DFT results

compound; system; functional; remark; ΔE_seg (reference: same defect in bulk CoSi, negative = segregation favored) [eV]
diffusion of the Co self-interstitial along the coincidence interface of B20 CoSi(001) with Ti-terminated TiN(111); matched at 6:15 surface cells, rotated by 0°, TiN strained by 1.5% and -2.4%; GGA-PBEsol; "the same calculation in r2SCAN missed its lab check; an idealized interface; the defect's lowest form includes an antisite, and might come apart; not relaxed in its magnetic state; the interface was relaxed in a higher electronic state"; -3.29